When a shorted capacitor of polar (Pca21) Hf0.5Zr0.5O2 (001) between N-ended TiN(111) electrodes (8 cation planes thick, ordered alloy, rock-salt TiN strained to fit the film, abrupt single-domain model, polarization counted from cubic fluorite, with 1/2 O added for each outermost cation at its top interface, polarized away from the top interface) is calculated with r2SCAN+rVV10 (remark: the same calculation in HSE06 missed its lab check; an electrode reconstructed), the EC − EF at the interface that the polarisation points away from is 3.20 eV, the Φn (P pointing toward the interface) is 4.42 eV, the hole Schottky barrier height with polarization pointing away from the interface is 1.45 eV and the φBp at the interface where P points from the film into the electrode is 0.23 eV.